Calculations on Li16Cu5Al11 in No. 216 with r2SCAN yield a modulus of rigidity (G) of 43 GPa and a Young modulus of 102 GPa.
Calculations on CaCo3Ti4O12 in No. 204 with r2SCAN+U yield a mass per unit volume of 4.82 g/cm^3 and an E_hull (compound itself excluded from the hull) of 34 meV per atom.
Experiment gives ZnO (F-43m) a band gap of 3.27 eV (zinc blende). Calculations on zinc-blende ZnO with HSE06 yield a calculated smallest direct band-gap energy Eg,dir of 2.40 eV.
Calculations on RuInGa2 in No. 14 with HSE06 yield a calculated smallest direct band-gap energy Eg,dir of 1.20 eV.
With r2SCAN, we obtain for Fe2OsBe2Si3 in No. 123 a maximum on-site magnetic moment of 0.82 Bohr magnetons, a net magnetization of 0.04 T, a spin polarization ratio at the Fermi energy (absolute value) of 44 % and a min(E_non-FM) − EFM of 10.1 meV per magnetic atom.
As measured, CaO2 (I4/mmm) has a density of 3.23 g/cm³. Calculations on CaO2 in Pa-3 with r2SCAN yield a mass per unit volume of 3.02 g/cm^3, an E_hull (compound itself excluded from the hull) of 67 meV per atom and a cohesion energy of 4.68 eV atom⁻¹.
With r2SCAN, we obtain for RbBiS2 in No. 166 (remark: without LO-TO splitting) a highest optical phonon frequency at Γ of 253 1/cm.
Calculations on the (0001) surface of NaIrSe2 in No. 194 with r2SCAN+rVV10 yield a surface energy of 0.65 J/m2.